| Crystal | Case | Functional | Remark | Arrhenius activation energy for reaction from the adsorbed state (250 °C) [eV] | log10 of the first-order rate constant for reaction of the adsorbed species, in s⁻¹, at 250 °C | log10(k_−1/s⁻¹) for the reverse step at 250 °C | log10(forward TOF / s⁻¹) at 250 °C, without the back reaction |
|---|---|---|---|---|---|---|---|
| Ru(0001) (clean surface) | reaction HfCl4 → HfCl3* + Cl* at a full inhibitor layer of 1,2,4-triazole (bound by triazole → C2H3N3*; 3.8 per nm²), 10 Pa gas pressure, 1.57 nm² cell | transition-state theory on rev-vdW-DF2//r²SCAN+rVV10 | not checked against measurements; an unconfirmed saddle; the inhibitors move aside, over an unknown barrier; with estimated vibrations | 0.85 | 4.9 | 7.8 | 4.1 |